compound; case; method; remark; formation energy taking HI(g), SiH4(g) and H2(g) as reference states [eV]
SiHI2 on the Si-terminated (10-12) surface of NbSi2 precovered with 9.1 Cl/nm²; supercell area of 1.53 nm²; optB88-vdW//rev-vdW-DF2; "the same calculation in rev-vdW-DF2 missed its lab check on clean surfaces; the surface itself rearranges; the layer rearranges into a higher form than its reference, and a lower one may exist; the layer has a lower arrangement that the search missed; the search may have missed a lower arrangement of the layer; may include a further rebuilding of the surface"; -1.69